Simulation summary

Task: estimate the DFT-PBEsol result for NbVO$_{5}$ (P4/nmm) ([001] axis strained by +2%, remaining dimensions unchanged).
Answer: hole mass (harmonic mean over directions) 2.135 m_e

Task: estimate the LMBJ result for Al4AsSb3 (I-42m).
Answer: hole mass (harmonic mean over directions) 0.243 m_e

Q: What does mBJ give for 2H-CuGaO$_{2}$ (P6$_{3}$/mmc) ([0001] axis strained by +2%, remaining dimensions unchanged) (remark: doubtful)?
A: The hole mass (harmonic mean over directions) is 8.297 m_e.

Task: estimate the SCAN+rVV10 result for Mg4HgPbSe4Te2 (Cm) (-1.5% biaxial strain in the (010) plane).
Answer: hole mass (harmonic mean over directions) 1.247 m_e